{"compound": "monoclinic OsZr2Si2", "space_group": "C2/m", "method": "MACE-MPA-0 (machine-learned potential)", "lowest optical-branch frequency at the BZ center (negative for an imaginary mode) [cm^-1]": 99.01}
{"compound": "BaSrAgSb", "space_group": "F-43m", "method": "AM05", "V/N [A^3/atom]": 32.8}
{"compound": "trigonal Pt2TiSe3Te3", "space_group": "P31m", "system": "-1.2% biaxial strain in the (0001) plane", "method": "rev-vdW-DF2", "calculated band-gap energy [eV]": 0.00}
{"compound": "rhombohedral AlFe3N4", "space_group": "R3m", "system": "+2.4% biaxial strain in the (0001) plane", "method": "TPSS", "net magnetic moment μ [μB/atom]": 0.02}